First-principles data

HfNbNiSi2 (space group C2/m); r2SCAN meta-GGA; second-order elastic constant C$_{11}$: 308 GPa; second-order elastic constant C$_{12}$: 150 GPa; second-order elastic constant C$_{13}$: 110 GPa; second-order elastic constant C$_{22}$: 298 GPa; second-order elastic constant C$_{23}$: 130 GPa; second-order elastic constant C$_{33}$: 346 GPa
Li4FeCrO6 (space group P1); r²SCAN+U; DOS effective mass m$_{d}$* of the conduction band: 7.5 mₑ; N$_{C}$ (300 K): 5.2e+20 per cm³; gap to the next-higher conduction band in the same spin channel: 0.12 eV; m$_{h}$: 6.0 mₑ; m$_{h}$* (DOS): 8.4 mₑ; VB effective density of states at room temperature: 6.1e+20 per cm³
Zn$_{3}$Ni$_{4}$Mn$_{2}$ (space group P$\bar{3}$m1); r2SCAN meta-GGA; unscreened intraband plasma energy: 5.89 eV; smallest principal Drude plasma energy ħω_p: 5.61 eV; lowest volume plasmon energy E$_{p}$: 14.45 eV; localised surface plasmon Q factor (−ε$_{1}$/ε$_{2}$) for 633 nm light: 0.18; solar absorptance of an opaque sample: 39 %; luminous transmittance of a 10 nm thick film: 29 %
MoTi$_{8}$Si$_{2}$ (space group C2/m); r2SCAN meta-GGA; plasma energy: 2.31 eV; rms Fermi velocity ⟨v_F²⟩^(1/2): 2.04 ×10⁵ m/s; ρ$_{0}$ × λ: 20.1 ×10⁻¹⁶ Ω m²; plasma frequency along the direction where it is lowest: 1.91 eV; Drude plasma energy (maximum over directions): 2.88 eV; product of resistivity and electron mean free path along the most favourable axis: 13.7 ×10⁻¹⁶ Ω m²
CuAg$_{2}$SbS$_{4}$ (space group I$\bar{4}$2m); r2SCAN meta-GGA; interband part of Im ε(ω) at a photon energy of 3 eV: 5.1; interband part of Im ε(ω) at a photon energy of 5 eV: 5.6
GaZnCr$_{4}$C$_{2}$ (space group P$\bar{6}$m2); r2SCAN meta-GGA; partial DOS of Cr 3d states at E$_{F}$ per eV and Cr atom: 0.45; partial DOS of Zn 3d states at E$_{F}$ per eV and Zn atom: 0.006; partial DOS of Ga 4s states at E$_{F}$ per eV and Ga atom: 0.009; partial DOS of Ga 4p states at E$_{F}$ per eV and Ga atom: 0.11; partial DOS of C 2p states at E$_{F}$ per eV and C atom: 0.094
HfSe3 (space group Cmcm); r²SCAN+rVV10; electron effective mass m*: 0.35 mₑ
Y$_{6}$Si$_{2}$Bi (space group Immm); r2SCAN meta-GGA; mean Bader charge on yttrium atoms: 1.03 e; mean Bader charge on silicon atoms: -2.04 e; mean Bader charge on bismuth atoms: -2.12 e
Ga$_{2}$Pt$_{2}$Mn (space group Pmmn); r2SCAN meta-GGA; plasma energy: 5.24 eV; rms Fermi velocity ⟨v_F²⟩^(1/2): 7.10 ×10⁵ m/s; ρ$_{0}$ × λ: 13.9 ×10⁻¹⁶ Ω m²; plasma frequency along the direction where it is lowest: 4.75 eV; Drude plasma energy (maximum over directions): 5.54 eV; product of resistivity and electron mean free path along the most favourable axis: 12.2 ×10⁻¹⁶ Ω m²
Rh$_{2}$FeMg (space group Fm$\bar{3}$m); r2SCAN meta-GGA; ΔE$_{f}$: -0.40 eV per atom
VPbF$_{6}$ (space group P$\bar{1}$); r²SCAN+U; occupation n_6s per Pb atom: 1.9; DOS-weighted average of E − E$_{VBM}$ over occupied Pb 6s states: -5.60 eV; occupation n_6p per Pb atom: 0.6; DOS-weighted average of E − E$_{VBM}$ over occupied Pb 6p states: -5.07 eV; occupation n_3d per V atom: 2.7; DOS-weighted average of E − E$_{VBM}$ over occupied V 3d states: -4.26 eV
V$_{2}$Mg$_{4}$O$_{9}$ (space group P$\bar{3}$c1); r²SCAN shifted to the HSE06 gap; direct absorption edge (α = 1 μm⁻¹): 3.61 eV; calculated absorption onset relative to the band gap: 0.10 eV; direct absorption edge (α = 10 μm⁻¹): 4.01 eV; 589 nm absorption coefficient due to k-conserving transitions: 0.00 per μm; ideal solar cell efficiency η (thickness L = 0.5 μm, direct absorption): 0.8 %